First-principles data

* reaction Mo((CH3)3CN)2(N(CH3)2)* → Mo((CH3)3CN)2* + N(CH3)2* on Mo(110): rev-vdW-DF2 Mo-N distance in the transition state (breaking bond) 2.65 Å, magnitude of the transition state's imaginary frequency (rigid slab) 228 cm-1, net Bader charge on the adsorbate in the transition state -1.61 e, zero-point correction to the forward barrier -0.03 eV
* Mo(NH2)F* → MoF* + NH2* on the Mo/N-terminated β-Mo2N(001) surface: rev-vdW-DF2 Mo-N distance in the transition state (breaking bond) 2.95 Å, magnitude of the transition state's imaginary frequency (rigid slab) 160 cm-1, net Bader charge on the adsorbate in the transition state -0.45 e, zero-point correction to the forward barrier -0.05 eV